First-principles data

We ran AMSET without the carriers' screening of phonons (r2SCAN's bands fitted to HSE06's, with spin-orbit coupling) on Bi2Te2S (R-3m, rhombohedral) and found that its n-type Seebeck coefficient S (10¹⁹ cm⁻³, 600 K, AMSET) is -301 μV K⁻¹ and its 1/τ_POP (electrons, pure crystal, 600 K) is 93.9 per ps.